When an In atom (bonded to 4 O and 1 H; to 6 O without the defect; 1.91 Å from the defect) at an O vacancy holding one H (charge -1; as H on metal; the missing O was bonded to 3 In and 1 Zn; nearest metals In at 2.1 Å, Zn at 2.3 Å, In at 2.5 Å, In at 2.8 Å and Ga at 3.0 Å) in amorphous InGaZnO₄ is calculated with HSE06 on r2SCAN geometries (remark: such values missed their lab check, which had only other elements; a learned potential made the glass; it may ionize in a larger cell; metals trap two of the electrons, and in HSE06 such forms are almost never as stable as charge +1; includes a lasting rearrangement of the glass; the sign means little, as η is near 1), the quadrupole coupling C_Q of ¹¹⁵In is -257 MHz.
When an In atom (bonded to 6 O at 2.05 to 2.46 Å) in amorphous In-Ga-Zn oxide (In:Ga:Zn = 2:2:1) (defect-free, quenched sample 2) is calculated with LAK on r2SCAN geometries (remark: such values missed their lab check, which had only other elements; a learned potential made the glass), the quadrupole coupling C_Q of ¹¹⁵In is 299 MHz.
When an In atom (bonded to 6 O; 3.70 Å from the defect) at an O vacancy holding one H (charge -1; as H on metal; the missing O was bonded to 2 In and 1 Ga; nearest metals Ga at 1.7 Å, In at 2.1 Å, Zn at 2.7 Å, In at 3.4 Å and Zn at 3.5 Å) in a-InGaZnO (In:Ga:Zn = 4:2:3) is calculated with r²SCAN (remark: such values missed their lab check, which had only other elements; a learned potential made the glass; it may ionize in a larger cell; metals trap two of the electrons, and in HSE06 such forms are almost never as stable as charge +1; includes a lasting rearrangement of the glass), the quadrupole coupling C_Q of ¹¹⁵In is -159 MHz and the field-gradient asymmetry η is 0.56.
We ran r²SCAN on an In atom (bonded to 5 O; 3.19 Å from the defect) at an O vacancy holding two H (charge +2; as one H on metal and a hydroxyl; the missing O was bonded to 1 Ga and 2 Zn; nearest metals Ga at 1.8 Å, Zn at 1.9 Å, Zn at 2.9 Å, Ga at 3.3 Å and Zn at 3.4 Å) in a-InGaZnO (In:Ga:Zn = 1:1:4) (remark: such values missed their lab check, which had only other elements; a learned potential made the glass) and found that its quadrupole coupling C_Q of ¹¹⁵In is -243 MHz and its field-gradient asymmetry η is 0.83.